formula  symmetry  method  formation energy [eV per atom]
barium pyroselenite  C2/c, #15  rVV10  -1.6